DFT results

formula	symmetry	functional	remark	result
rhombohedral ZnSnCl₆ (zinc tin chloride)	No. 148	r2SCAN	doubtful	harmonic mean of the directional hole effective masses 1.121 m0
trigonal RbKZn₂P₂ (rubidium potassium zinc phosphide)	No. 164	WC	-	harmonic mean of the directional hole effective masses 0.183 m0
KRb2Sc3Te6	Cm	AK13	-	harmonic mean of the directional hole effective masses 0.495 m0
Mg3HgS2Se2	Pmm2	PBEsol	doubtful	harmonic mean of the directional hole effective masses 0.749 m0
rhombohedral K₄ZnSb₂ (potassium zinc antimonide)	No. 166	r2SCAN+SOC	-	harmonic mean of the directional hole effective masses 1.821 m0
trigonal GaB₂NP₂	No. 156	rSCAN	-	harmonic mean of the directional hole effective masses 0.362 m0
monoclinic Zn₄Hg₂Se₄TeS	No. 8	r2SCAN	doubtful: the gap is so narrow that the bands may be inverted	harmonic mean of the directional hole effective masses 0.141 m0
Na3Sr3Zn3BiAs2	Imm2	r2SCAN	doubtful	harmonic mean of the directional hole effective masses 0.226 m0
monoclinic Rb₂GeF₂Cl₄	No. 12	AM05	doubtful	harmonic mean of the directional hole effective masses 1.461 m0
trigonal NaIrTe₂ (sodium iridium telluride)	No. 164	HLE17	-	harmonic mean of the directional hole effective masses 0.685 m0
Rb2InGaS4	P2/m	LDA	doubtful	harmonic mean of the directional hole effective masses 0.798 m0
orthorhombic Ga₂Al₂As₃Sb	No. 35	PBEsol	-	harmonic mean of the directional hole effective masses 0.122 m0; isotropic shear modulus μ (Hill approximation) 37.48 GPa; VRH Young's modulus 94.39 GPa; Hill-averaged Poisson ratio 0.259; empirically predicted hardness H_V 5.659 GPa